crystal  case  measured  method  remark  result
brookite TiO2  -  band gap 3.2 eV (brookite)  GFN1-xTB (tight binding)  -  computed lowest direct bandgap 2.124 eV
hafnium zirconium selenide (HfZrSe4)  2D sheet, in-plane uniaxial ε = -2.4%, ⊥ shortest lattice translation  -  PBEsol  doubtful: the gap is so narrow that the bands may be crossed or inverted  computed Eg 0.10 eV